Simulation summary

PET-MAD-S 1.6+D3(BJ) (machine-learned potential) predicts that a 2D form of Bi$_{2}$Te$_{2}$Se (parallel-stacked bilayer, Te on top of Bi) has an interlayer binding energy of the bilayer of 0.309 J m⁻².
r2SCAN+rVV10 gives a 2D form of WS$_{2}$ (double layer, interlayer rotation 180°, S at the W top site) an interlayer binding energy of the bilayer of 0.342 J m⁻².
SevenNet-0+D3(BJ) (machine-learned potential) predicts that a sheet of Cd2PCl (two layers, parallel, Cd over Cd) has an interlayer binding energy of the bilayer of 0.198 J m⁻².
rev-vdW-DF2 gives a 2D form of CdCl$_{2}$ (double layer, interlayer rotation 180°, Cl at the Cd top site) an interlayer binding energy of the bilayer of 0.182 J m⁻².